BeAlAsTe (Pca21)
functional: an optimally tuned hybrid with spin-orbit coupling
calculated Eg: 2.61 eV

AuGaO2 (P63/mmc)
functional: r2SCANh
calculated Eg: 0.99 eV

La5LuYSc3Al5SiO23N (C2), site: La1
functional: r2SCAN+U ΔSCF, scaled to measurement
est. first 4f-to-5d transition energy of Ce(III) in absorption: 1.83 eV

Sr15CaCu32O32 (C2)
functional: B3LYP
D_calc: 5.26 g/cc

ScTi36Si17N18 (P-6m2)
functional: r2SCAN
D_calc: 4.67 g/cc
atomisation energy per atom: 6.00 eV atom⁻¹
D(EF): 0.35 per eV per atom

GaAlSe3 (Cmc21)
functional: HSE06
calculated Eg (direct): 2.74 eV

K2NaLiMo6Se8 (P-1)
functional: r2SCAN
calculated Eg: 0.95 eV

Sc2SiAs (Cmcm), (101) surface
functional: r2SCAN+rVV10
surface formation energy: 1.13 J/m²

Bi2In3O4F7 (P2/c)
functional: HSE06
calculated Eg: 3.74 eV

MgNiPt2 (P4/mmm)
functional: r2SCAN
V/N: 14.1 Å³ per atom

Ti6Ru7Al (R-3), (10-10) slab
functional: r2SCAN
vacuum work function: 4.22 eV

AcAu2 (P6/mmm)
functional: r2SCAN+rVV10
D_calc: 13.31 g/cc
decomposition energy ΔEd (compound minus competing phases): -60 meV per atom
atomisation energy per atom: 4.71 eV atom⁻¹
D(EF): 0.55 per eV per atom

rhombohedral mercury titanate (R3c)
functional: r2SCAN+rVV10
V/N: 11.4 Å³ per atom

(NH4)3NaSn4F12 (P1)
functional: r2SCAN
V/N: 12.8 Å³ per atom

La2AlIrO6 (P21/c), (11-2) surface
functional: PBEsol
E_vac − E_VBM: 4.65 eV

Pd5Bi2 (I-42d)
functional: r2SCAN
net spin moment: 0.00 μB per atom

Ni2IrGa3 (P-3m1), (10-12) slab, spin polarisation off
functional: r2SCAN
surface formation energy: 1.09 J/m²

Na2HfGeO5 (Cmc21), V_Na center
functional: the study of a defect (r2SCAN+rVV10, against HSE06's band edges, with one trapped carrier's self-interaction removed)
ΔHf of the defect at EF = E_VBM + Eg/2 in its most favorable growth limit: 0.44 eV

BeS (Cc)
functional: r2SCAN
V/N: 15.3 Å³ per atom

Li3SrAlO4 (P-1)
functional: r2SCAN+rVV10
shear elastic modulus: 58 GPa
Young's modulus of elasticity: 144 GPa

PdAg2 (I4/mmm), (103) slab
functional: r2SCAN+rVV10
vacuum work function: 4.74 eV

MgRhSn2 (Pnma), (001) slab
functional: r2SCAN
surface formation energy: 0.65 J/m²

AgCuGaAlS4 (I-4)
functional: r2SCAN+rVV10
E_f: -0.79 eV atom⁻¹

SmAgS2 (I41md)
functional: r2SCAN
D_calc: 5.81 g/cc
decomposition energy ΔEd (compound minus competing phases): 31 meV per atom